Experiment gives In0.5Al0.5N (alloy, wurtzite, P63mc) an optical gap of 2.56 eV (film, sputtered on sapphire, degenerate n-type 10^20-10^21 cm-3, Burstein-Moss shifted). When ordered In<sub>0.5</sub>Al<sub>0.5</sub>N in P3m1 (at p = 3 GPa) is calculated with B3LYP, the calculated E<sub>g</sub> is 2.49 eV.
We ran DFT (PBE) on Y<sub>4</sub>InN<sub>5</sub> in R-3m (remark: doubtful: it includes the strain energy of another functional's geometry) and found that its E<sub>f</sub> is -1.32 eV atom⁻¹.
When Ag<sub>3</sub>Cu<sub>3</sub>Sn<sub>2</sub> in Pm ((001) plane strained biaxially by +2.4%) is calculated with DFT (r2SCAN), the distance from Cu to its farthest first-shell neighbor is 3.218 Å and the (001) out-of-plane strain is -4.172 %.
When Pb2HfGeN4 in Cm (+1% uniaxial strain along [100]) is calculated with MACE-MPA-0 (machine-learned potential), the strain energy per atom is 0.511 meV per atom and the uniaxial stress (tension positive) is 0.966 GPa.